Computed values

* amorphous Ge₀.₄₄As₀.₂₄Se₀.₃₂: DFT (r2SCAN) (remark: a learned potential made the glass) static dielectric constant ε0 16.8
* amorphous Si71Ba29 oxide: DFT (r2SCAN) (remark: a learned potential made the glass) static dielectric constant ε0 7.50
* amorphous As₀.₀₉Sb₀.₃₆Se₀.₅₅: DFT (r2SCAN) (remark: a learned potential made the glass) static dielectric constant ε0 26.3
* amorphous aluminum hafnium strontium oxynitride (Hf/(Al+Hf+Sr) = 0.17, Sr/(Al+Hf+Sr) = 0.06, N/(N+O) = 0.07): DFT (r2SCAN) (remark: a learned potential made the glass) static dielectric constant ε0 10.8
* amorphous Si₀.₅₁Sr₀.₂₃Al₀.₂₁B₀.₀₅O₁.₆₄: DFT (r2SCAN) (remark: a learned potential made the glass) static dielectric constant ε0 6.38
* amorphous Hf₀.₇₄Ge₀.₂₆O₂: DFT (r2SCAN) (remark: a learned potential made the glass) static dielectric constant ε0 16.3
* amorphous Ge₀.₃₆Si₀.₂₉Se₀.₂₈S₀.₀₇: DFT (r2SCAN) (remark: a learned potential made the glass) static dielectric constant ε0 13.0
* amorphous Zn₀.₄₂Ge₀.₂₉Ga₀.₁₆Hf₀.₁₃O₁.₅: DFT (r2SCAN) (remark: a learned potential made the glass) static dielectric constant ε0 12.9
* amorphous Sn₀.₅₁Ga₀.₃₉Zn₀.₁O₁.₇₀₅: DFT (r2SCAN) (remark: a learned potential made the glass) static dielectric constant ε0 13.3
* amorphous Ti₀.₃₈Zr₀.₃Nb₀.₁₉Si₀.₁₃O₂.₀₉₅: DFT (r2SCAN) (remark: a learned potential made the glass) static dielectric constant ε0 21.6
* amorphous silicon yttrium oxynitride (Y/(Si+Y) = 0.06, N/(N+O) = 0.48): DFT (r2SCAN) (remark: a learned potential made the glass) static dielectric constant ε0 6.63
* amorphous In₀.₄₅Zn₀.₃₂Ge₀.₂₃O₁.₄₅₅: DFT (r2SCAN) (remark: a learned potential made the glass) static dielectric constant ε0 12.3
* amorphous Zn₀.₄₄Ga₀.₃₈In₀.₁₈Ox: DFT (r2SCAN) (remark: a learned potential made the glass) static dielectric constant ε0 13.0
* amorphous B₀.₆₃Mg₀.₂₃Si₀.₀₉P₀.₀₅O₁.₄₈: DFT (r2SCAN) (remark: a learned potential made the glass) static dielectric constant ε0 4.94
* amorphous Si₀.₇₅La₀.₁₁Mg₀.₀₈K₀.₀₆O₁.₇₇₅: DFT (r2SCAN) (remark: a learned potential made the glass) static dielectric constant ε0 6.76
* amorphous Ge22As13Te65: DFT (r2SCAN) (remark: a learned potential made the glass) static dielectric constant ε0 24.0
* amorphous Si58Al31Zr11 oxide: DFT (r2SCAN) (remark: a learned potential made the glass) static dielectric constant ε0 6.30
* amorphous Hf60Ta35Si5 oxide: DFT (r2SCAN) (remark: a learned potential made the glass) static dielectric constant ε0 19.4
* amorphous Si84Ba6Al5B5 oxynitride with 41% N: DFT (r2SCAN) (remark: a learned potential made the glass) static dielectric constant ε0 6.92
* amorphous Si68Al26B6 oxynitride with 18% N: DFT (r2SCAN) (remark: a learned potential made the glass) static dielectric constant ε0 5.83
* amorphous Zr55Hf32Si7Al6 oxynitride with 34% N: DFT (r2SCAN) (remark: a learned potential made the glass) static dielectric constant ε0 24.9
* amorphous Si₀.₅₇Mg₀.₂₆B₀.₁₇O₁.₆₅₅: DFT (r2SCAN) (remark: a learned potential made the glass) static dielectric constant ε0 5.27
* amorphous Si₀.₆₁B₀.₃₉O₁.₈₀₅: DFT (r2SCAN) (remark: a learned potential made the glass) static dielectric constant ε0 3.75
* amorphous Si38Se62: DFT (r2SCAN) (remark: a learned potential made the glass) static dielectric constant ε0 6.02